Calculated properties

monoclinic hafnium(IV) oxide, tungsten substitutional on hafnium complexed with a strontium substitutional on hafnium (WHf–SrHf), charge -2, spin 1, about C1 symmetry, nucleus: Hf with 7 O at 1.95 to 2.35 Å, 3.43 Å from the atom with the most spin; r2SCAN on HSE06 geometries; net spin within the atom's Voronoi cell: 0.019 electrons